DFT results

Q: What does r²SCAN give for the defect complex of Ga_Si with off-centre O_Ni in orthorhombic NiSi [Pnma] (MnP-type structure, 96-site supercell)?
A: The pair separation r(Ga–O) for the most stable structure identified is 2.95 Å.